DFT results

r2SCAN meta-GGA run on GaZr4C3 (space group P63/mmc), neutral gallium monovacancy finished: ΔM_tot per vacancy = 0.00 μB
r2SCAN meta-GGA run on InSc3O6 (space group R3), neutral oxygen monovacancy finished: ΔM_tot per vacancy = 0.00 μB
r2SCAN meta-GGA run on Ag2InGaTe2Se2 (space group C2), neutral Ag vacancy finished: ΔM_tot per vacancy = 0.00 μB
r2SCAN+rVV10 run on SnBeAg2Te4 (space group I-42m), neutral tellurium monovacancy finished: ΔM_tot per vacancy = 0.00 μB
r2SCAN meta-GGA run on AlPtY (space group Pnma), neutral yttrium monovacancy finished: ΔM_tot per vacancy = 0.00 μB